## amorphous SiO₂ film surface with an areal OH density of 4.1/nm², reaction [CH3O3S]* + MoO2Cl2 → Cl* + [CH3O3S]MoO2Cl at a full inhibitor layer of methanesulfonic acid (bound by MeSO3H + OH* → CH3SO3* + H2O; 3.4 per nm²), supercell area 1.45 nm², p_gas = 10 Pa
transition-state theory on ωB97M-V//r2SCAN+rVV10 results
remark: not checked against measurements; an unconfirmed saddle; one patch of a glass that a learned potential made; the slab has a lower form; with estimated vibrations
log10(net TOF / s⁻¹) at 250 °C, without competing reactions: -9.6
log10(net TOF / s⁻¹) at 400 °C, without competing reactions: -7.5
log10(net TOF / s⁻¹) at 550 °C, without competing reactions: -6.1

## the reaction CCO* → C2* + O* on Rh(111)
harmonic transition-state theory on RPBE//rev-vdW-DF2 results
log₁₀ of the forward rate constant k_f (s⁻¹) at 200 °C: -20.1
log₁₀ of the forward rate constant k_f (s⁻¹) at 300 °C: -14.5
log₁₀ of the forward rate constant k_f (s⁻¹) at 400 °C: -10.6
log10 of the site-normalized backward rate constant in s⁻¹ at unit coverages, 300 °C: -2.2

## manganese-doped ZrO₂ in the polar Pca2_1 phase, Mn on 6.25% of cation sites with compensating V_O on 3.12% of O sites, zero pressure, one Zr₃₀Mn₂O₆₂ SQS
r2SCAN+rVV10 results
remark: not checked against measurements
Hill bulk modulus, B_H: 199 GPa
shear modulus (Voigt–Reuss–Hill average): 95 GPa

## decomposition of surface-bound CCHCHCHO to surface-bound CCHCHCO and hydrogen adatom on Ru(101̄1)
optB88-vdW//rev-vdW-DF2 results
remark: the same calculation in rev-vdW-DF2 missed its lab check
activation energy from the adsorbed reactant: 0.39 eV

## Mo atom dissolved interstitially in amorphous Si₄O₅N₂, charge state +2, ground-state site in each structural model, averaged over models
DFT-r2SCAN results
remark: this method missed its lab check; a learned potential made the glass
separation of the molybdenum atom from its closest neighbor: 2.10 Å

## W(CH3C(CH2)(CH3)N) adsorbed on Si-terminated tetragonal WSi2(112)
rev-vdW-DF2 results
smallest bond length between W of the adsorbate and Si of the surface: 2.48 Å
shortest bond from adsorbate W to surface W: 3.12 Å
smallest bond length between C of the adsorbate and Si of the surface: 1.93 Å
maximum C-C bond length within the adsorbate: 1.57 Å
W-N bond length of the adsorbed species: 1.79 Å
C-N bond length of the adsorbed species: 1.44 Å

## Al₇InN₈ (Cm, no. 8), Fe-for-In substitution, ordered phase of the alloy
DD-RSH-CAM results
remark: less sure for a partly filled d or f shell; this method missed its lab check
(0/1+) level relative to the valence band maximum: 0.45 eV
(0/1+) level's depth below the conduction band minimum: 4.78 eV
(1-/0) level relative to the valence band maximum: 4.13 eV
(1-/0) level's depth below the conduction band minimum: 1.10 eV

## Fe (iron) (Im3̄m, no. 229), Hᵢ diffusion, ferromagnetic state, no tunneling correction
RPBE + harmonic transition-state theory results
remark: this method missed its lab check on activation energies; rough, as the barrier is comparable to kT
log₁₀[D(100 °C)/(m² s⁻¹)]: -7.9
log₁₀[D(400 °C)/(m² s⁻¹)]: -7.4
log₁₀[D(800 °C)/(m² s⁻¹)]: -7.2
effective activation energy of diffusivity, −k_B d(ln D)/d(1/T), at 400 °C: 0.08 eV
base-10 logarithm of the Arrhenius prefactor for diffusion in m²/s at 400 °C: -6.8

## SiH3(NMe2) adsorbed on 4H-SiC(0001), with one H on each top Si atom, molecularly adsorbed at 1.02 per nm²
RPBE-D3//r2SCAN+rVV10 results
remark: not checked against measurements
adsorption energy E_ads (negative = exothermic): -0.35 eV

## free-standing (011) slab of monoclinic (P21/c) HfO₂ with 7 cation layers, adsorbate-free
r2SCAN+rVV10 results
remark: this method missed its lab check
relative change in interlayer spacing from the bulk value for cation layers 1 and 2 (layer 1 at the face with the higher vacuum level): -4.8 %
relative change in interlayer spacing from the bulk value for cation layers 2 and 3 (layer 1 at the face with the higher vacuum level): 1.2 %
relative change in interlayer spacing from the bulk value for cation layers 3 and 4 (layer 1 at the face with the higher vacuum level): 0.5 %
relative change in interlayer spacing from the bulk value for cation layers 4 and 5 (layer 1 at the face with the higher vacuum level): -2.3 %
relative change in interlayer spacing from the bulk value for cation layers 5 and 6 (layer 1 at the face with the higher vacuum level): 6.0 %
relative change in interlayer spacing from the bulk value for cation layers 6 and 7 (layer 1 at the face with the higher vacuum level): -17.6 %

## polar orthorhombic (Pca21) Hf0.5Zr0.5O2 with Sc on 12.5% of the cation sites and Ta on 12.5% of the cation sites, stress-free, one quasi-random Hf12Zr12Sc4Ta4O64 cell
r2SCAN+rVV10 results
ECN(Ta): 6.6
average bond length of Ta: 2.042 Å
ECN(O): 3.4
average bond length of O: 2.121 Å

## aqueous-phase scission of the indium–oxygen bond in InF₂(H₂O)-OIn(OH)₂(H₂O) (a molecular model for In₂O₃) by the HF₂⁻ ion, with 3 extra explicit water molecules and 1 M etchant, route where the new group first attaches to the metal
ωB97M-V/SMD//B3LYP-D4 results
remark: this method missed its lab check; the metal has fewer neighbors than in many solids, so may react far more easily than its film; the metal may hold too few waters; ωB97M-V's barriers on metals are below measured ones; forms with a further bridge, which can be much lower, were left out
effective activation Gibbs energy at 25 °C (maximum rise above the lowest preceding minimum, reactants included): 50.5 kJ/mol
base-10 logarithm of the per-bond Eyring rate in s⁻¹ at 25 °C and an etchant concentration of 1 mol L⁻¹: 4.0

## SiCl₄ on Ni-terminated δ-Ni₂Si(100), axes b < a < c
detailed balance with unit sticking on r2SCAN+rVV10//rev-vdW-DF2 results
remark: the same calculation in rev-vdW-DF2 missed its lab check on binding energies
desorption rate constant at 200 °C, log10(k/s⁻¹): 4.7
desorption rate constant at 300 °C, log10(k/s⁻¹): 6.6
desorption rate constant at 400 °C, log10(k/s⁻¹): 8.0

## palladium–hafnium neutral-atom pair in isolation, lowest-energy electronic solution found, classical scattering integral over the repulsive part of the pair potential, energy as E_CM
scalar-relativistic MP2 results
remark: not checked against measurements; less sure, as one determinant describes the pair poorly; far from CCSD(T), as second order isn't enough
momentum-transfer cross section at 100 eV: 4.77 Å²
momentum-transfer cross section at 300 eV: 3.21 Å²
momentum-transfer cross section at 1000 eV: 1.92 Å²
momentum-transfer cross section at 3000 eV: 1.09 Å²

## alpha-aluminium fluoride (R3̄c, no. 167), Fe-for-Al substitution
DFT-r2SCAN results
QTAIM charge of the Fe atom with the defect in the +2 charge state: 2.30 e
QTAIM charge of the Fe atom with the defect in the +1 charge state: 2.26 e
QTAIM charge of the Fe atom with the defect in the 0 charge state: 2.15 e
QTAIM charge of the Fe atom with the defect in the -1 charge state: 1.61 e

## bare WC(0001), ending in W, etch step CCl4(g) → CCl3 (on 3 W) + Cl (on 3 W) (CCl4 breaking its C-Cl bond), lateral cell area of 0.88 nm²
r2SCAN+rVV10 results
ΔZPE of adsorption before reaction: -0.03 eV
zero-point correction to ΔE_r, infinitely separated reactants to product: -0.01 eV